* m-ZrO2, Rh replacing Zr, with the pure elements as reservoirs: rev-vdW-DF2 with HSE06 band edges (remark: not checked against measurements) formation energy with Fermi level in mid gap 9.23 eV, most stable charge with Fermi level in mid gap -1 e
* bixbyite In2O3 (space group Ia-3), interstitial H, with the pure elements as reservoirs: r2SCAN with HSE06 band edges (remark: a lower state may be missing; not checked against measurements) formation energy with Fermi level in mid gap -1.28 eV, most stable charge with Fermi level in mid gap 1 e
* rutile SnO2 (space group P42/mnm, No. 136), Au replacing Sn, with the pure elements as reservoirs: r2SCAN with HSE06 band edges (remark: not checked against measurements) formation energy with Fermi level in mid gap 6.06 eV, most stable charge with Fermi level in mid gap 1 e
* alpha-quartz SiO2 (space group P3221), F on O's site, with the pure elements as reservoirs: HSE06 hybrid DFT (remark: not checked against measurements) formation energy with Fermi level in mid gap 1.29 eV, most stable charge with Fermi level in mid gap 1 e, formation energy with Fermi level at valence band top (charge +1) -2.62 eV, formation energy with Fermi level at valence band top (charge -1) 7.83 eV
* 3R-MoS2, H replacing S, on the 3a site with 3 Mo neighbours at a mean 2.40 Å, with the pure elements as reservoirs: r2SCAN+rVV10 with HSE06 band edges (remark: not checked against measurements) formation energy with Fermi level in mid gap 2.71 eV, most stable charge with Fermi level in mid gap 0.00 e
* wurtzite InN (space group P63mc), Sb on In's site, with the pure elements as reservoirs: HSE06 hybrid DFT (remark: an unsure finite-size correction; not checked against measurements) formation energy with Fermi level in mid gap -1.02 eV, most stable charge with Fermi level in mid gap 2 e, formation energy with Fermi level at valence band top (charge +2) -1.70 eV
* polar orthorhombic HfO2 (space group Pca21, No. 29), interstitial N, with the pure elements as reservoirs: r2SCAN with HSE06 band edges (remark: a lower state may be missing; not checked against measurements) formation energy with Fermi level in mid gap 4.28 eV, most stable charge with Fermi level in mid gap -1 e
* α-GaN, Y replacing Ga, with the pure elements as reservoirs: rev-vdW-DF2 with HSE06 band edges (remark: not checked against measurements) formation energy with Fermi level in mid gap -0.85 eV, most stable charge with Fermi level in mid gap 0.00 e
* As2Se3 (space group C2/m, No. 12), interstitial W, with the pure elements as reservoirs: r2SCAN+rVV10 with HSE06 band edges (remark: a lower state may be missing; not checked against measurements) formation energy with Fermi level in mid gap 1.68 eV, most stable charge with Fermi level in mid gap 2 e
* Dy2O3 (space group Ia-3), interstitial F, with the pure elements as reservoirs: HSE06 hybrid DFT (remark: a lower state may be missing; the guest's 4f shell is frozen; not checked against measurements) formation energy with Fermi level in mid gap -3.25 eV, most stable charge with Fermi level in mid gap -1 e, formation energy with Fermi level at valence band top (charge 0) -1.02 eV, formation energy with Fermi level at valence band top (charge -1) -0.52 eV
* alpha-Al2O3, Er replacing Al, with the pure elements as reservoirs: HSE06 hybrid DFT (remark: the guest's 4f shell is frozen; not checked against measurements) formation energy with Fermi level in mid gap 1.15 eV, most stable charge with Fermi level in mid gap 0.00 e, formation energy with Fermi level at valence band top (charge +1) 0.77 eV, formation energy with Fermi level at valence band top (charge 0) 1.15 eV
* Al7BN8 (space group Cm), In on Al's site, an ordered alloy, on the 4b site with 4 N neighbours at a mean 1.90 Å, with the pure elements as reservoirs: HSE06 hybrid DFT (remark: not checked against measurements) formation energy with Fermi level in mid gap 3.66 eV, most stable charge with Fermi level in mid gap 0.00 e, formation energy with Fermi level at valence band top (charge +3) 2.80 eV, formation energy with Fermi level at valence band top (charge +2) 2.95 eV, formation energy with Fermi level at valence band top (charge 0) 3.66 eV, formation energy with Fermi level at valence band top (charge -1) 8.35 eV